DFT results

r2SCAN gives ordered Cd₀.₄Hg₀.₄Zn₀.₂Se [R3m, rhombohedral] (ε_biax = -1.2% in the (10-10) plane) a strain-induced change in total energy of 1.854 meV per atom and an avg. in-plane stress (+ = tension) of -0.888 GPa. MEAM (force field) predicts that PdCo₈ [I4/mmm, tetragonal] (ε_biax = +1% in the (001) plane) has a strain-induced change in total energy of 2.607 meV per atom and an avg. in-plane stress (+ = tension) of 3.519 GPa. MACE-MPA-0+D3(BJ) (machine-learned potential) gives ZrRhBi [F-43m] (-1% biaxial strain in the (001) plane) a strain-induced change in total energy of 3.083 meV per atom and an avg. in-plane stress (+ = tension) of -2.304 GPa. SevenNet-0 (machine-learned potential) predicts that Hf₂V₃Co [R-3m, rhombohedral] (-2% [11-20] uniaxial strain) has a strain-induced change in total energy of 1.327 meV per atom and a uniaxial stress (+ tensile, − compressive) of -1.258 GPa.